Computed values

Task: estimate the optPBE-vdW result for a Ni atom occupying a vanadium lattice site (Ni_V) in MgVGaO4 (Imma) (1 in 4).
Answer: density of states within about 0.4 eV of the Fermi level 0.308 states/eV per atom, spin polarisation near the Fermi level 92.70 %, net spin moment of the cell 7 μB and largest spin moment on one atom 1.643 μB

Task: estimate the DFT-HSE06 result for a Pb atom occupying a Si lattice site (Pb_Si) in Sr2RhCoSi2 (P-4m2) (25% Pb).
Answer: density of states within about 0.4 eV of the Fermi level 0.416 states/eV per atom